Calculated properties

r2SCAN predicts that Pd$_2$GaBi [Pmmn, No. 59] has an interband contribution to ε$_2$ at 0.5 eV of 54, an interband contribution to ε$_2$ at 0.75 eV of 39, an interband contribution to ε$_2$ at 1 eV of 36, an interband contribution to ε$_2$ at 1.25 eV of 30, an interband contribution to ε$_2$ at 1.5 eV of 28 and an interband contribution to ε$_2$ at 2 eV of 17. r2SCAN predicts that Hf3Ag2 [I4/mmm] has an interband contribution to ε$_2$ at 3 eV of 14 and an interband contribution to ε$_2$ at 5 eV of 7.0.